Simulation summary

## 0.25 ML O(hcp)/Ru(0001) in the (2×2) phase, reaction H2O → OH* + H* (dissociative adsorption), 1.01 nm² cell
r2SCAN+rVV10 results
QTAIM (Bader) charge of the reacting Ru atom at the transition state: 0.26 e
QTAIM (Bader) charge of the reacting H atom at the transition state: 0.64 e